DFT results

gaseous PtBr⁻, anion of: platinum monobromide | ωB97M-V//ωB97X-D3(BJ) | ground-state 2S + 1 value 1
gaseous InMeI⁻, anion of: iodo(methyl)indium | ωB97M-V//ωB97X-D3(BJ) | ground-state 2S + 1 value 1
gaseous Re(NMe2), name: (dimethylamido)rhenium | ωB97M-V//ωB97X-D3(BJ) | ground-state 2S + 1 value 5
gaseous W(OSi(OSiH3)3)Cl4 | ωB97M-V//ωB97X-D3(BJ) | 2S + 1 of the lowest-energy spin state 2
gaseous WF2(NH2)⁻, anion of: amidodifluorotungsten | ωB97M-V//ωB97X-D3(BJ) | ground-state 2S + 1 value 3
gaseous FeH(CO)3, name: tricarbonylhydridoiron | ωB97M-V//ωB97X-D3(BJ) | ground-state 2S + 1 value 2
gaseous NSi2H6⁺, rearranged, cation of: disilylaminyl radical | ωB97M-V//ωB97X-D3(BJ) | ground-state 2S + 1 value 1
gaseous Fe(tfac)3, tfac: trifluoroacetylacetonato | ωB97M-V//PBE0-D3(BJ) (remark: a ground state's spin is unsure) | spin multiplicity of the lowest-energy spin state 6
gaseous Ru(chd)(CO)3, chd: 1,3-cyclohexadiene | ωB97M-V//PBE0-D3(BJ) | spin multiplicity of the lowest-energy spin state 1
gaseous MoCl(OMe)⁺, cation of: chloro(methoxo)molybdenum | ωB97M-V//ωB97X-D3(BJ) | ground-state 2S + 1 value 4
gaseous RuF4, name: ruthenium tetrafluoride | ωB97M-V//ωB97X-D3(BJ) | ground-state 2S + 1 value 5
gaseous NiCl⁻, anion of: nickel monochloride | ωB97M-V//ωB97X-D3(BJ) (remark: a ground state's spin is unsure) | ground-state 2S + 1 value 3
gaseous Fe(iPr-fmd)2, iPr-fmd: N,N'-diisopropylformamidinato | ωB97M-V//PBE0-D3(BJ) | spin multiplicity of the lowest-energy spin state 5
gaseous Ta(NEtMe)2, name: bis(ethylmethylamido)tantalum | ωB97M-V//ωB97X-D3(BJ) | ground-state 2S + 1 value 2
gaseous WF3 | ωB97M-V//PBE0-D3(BJ) | spin multiplicity of the lowest-energy spin state 4
gaseous As(SiH3), name: (silyl)arsenic | ωB97M-V//ωB97X-D3(BJ) | ground-state 2S + 1 value 3